When ReTe2 (space group P-1) is calculated with HSE06+D3, the formation energy from the elements is -0.17 eV atom⁻¹.

We ran the study of doping limits (r²SCAN, against HSE06's band edges) on orthorhombic Zn2SnGeN4 (space group #31) and found that its n-type doping limit (E_CBM − EF) is -0.32 eV, its p-type pinning level E_pin − E_VBM is 0.74 eV and its max(n-type doping limit below CBM, p-type doping limit above VBM) is 0.74 eV.

When a cubic Ni2ZrAl(110) slab (space group #225) (no spin) is calculated with DFT-r2SCAN, the electron work function is 3.86 eV.

When orthorhombic CaNiGa2 (space group #63) is calculated with DFT-r2SCAN, the net magnetization is 0.00 μB per atom.

When a trigonal CaCd4Te5(11-20) slab (space group #156) is calculated with DFT-PBEsol, the surface energy γ is 0.24 J m⁻².

We ran DFT (LDA) on zinc blende AlAs and found that its formation energy from the elements is -0.47 eV atom⁻¹. Experiment gives AlAs (F-43m) a formation enthalpy of -27.8 kcal/mol (298 K).

We ran DFT-r2SCAN on an orthorhombic Sr2Sc2O5(010) slab (space group #55) and found that its surface energy γ is 0.87 J m⁻².

We ran DFT-r2SCAN on triclinic CoNb8Mo3O32 (space group #1) (remark: the magnetic order is undecided) and found that its net magnetization is 0.07 μB per atom.